Computed values

PBEsol predicts that the band of the bend of CH bonded to two C and Ir (mixed with the bend of CH bonded to two C and Pt; the 2nd highest in wavenumber of 6 such; one mode per cell) at the reacting site after the step Pt(MeCp)Me3 → Pt(MeCp)Me2* + Me* on bare Ir(111) (1.0 nm² cell) (remark: such values missed their lab check in r2SCAN+rVV10; other bonds also changed, which the equation doesn't show; the product may have lower forms) has a harmonic wavenumber of 1187 cm-1.
r2SCAN+rVV10 gives the band of the bend of OH bonded to Ru and Si (mixed with the rock of CH3 bonded to C; one mode per cell) at the reacting site after the step O-H* + Ru(EtCp)(dmpd) → O-Ru(dmpd)* + EtCpH (dmpd = 2,4-dimethylpentadienyl) on hydroxylated (101) face of α-cristobalite SiO2 with 4.9 OH nm⁻² present as single silanols (1.6 nm² cell) (remark: such values missed their lab check in r2SCAN+rVV10; the product may have lower forms) a harmonic wavenumber of 1043 cm-1.